Calculated properties

Calculations on LaCr3O6 in Pnma with r2SCAN+U yield a mean atomic volume of 11.2 Å³/atom. Calculations on GeNb2O6 in #9 with r2SCANh yield a mean atomic volume of 12.6 Å³/atom. With r²SCAN, we obtain for LiRu4RhPd2 in #164 a mean atomic volume of 13.7 Å³/atom. With r²SCAN, we obtain for Rb6ZnTl6Sn6 in #148 a mean atomic volume of 37.7 Å³/atom. Calculations on ZnBe7O8 in #5 with r²SCAN yield a mean atomic volume of 7.4 Å³/atom. Calculations on Na4MgAlAs3 in P21/c with r²SCAN yield a mean atomic volume of 21.7 Å³/atom. Calculations on Y4BiO4Te in #123 with r²SCAN yield a mean atomic volume of 19.7 Å³/atom. Calculations on Ta3Ru2 in R-3m with PBEsol yield a mean atomic volume of 15.8 Å³/atom. With r²SCAN, we obtain for BaZrN2 in #129 a mean atomic volume of 18.3 Å³/atom. Calculations on Cs3KPd2C4 in Cm with r²SCAN yield a mean atomic volume of 28.2 Å³/atom. Calculations on Cs3KO in #194 with PBEsol yield a mean atomic volume of 61.4 Å³/atom. Calculations on NaLuF4 in #147 with r²SCAN yield a mean atomic volume of 11.6 Å³/atom.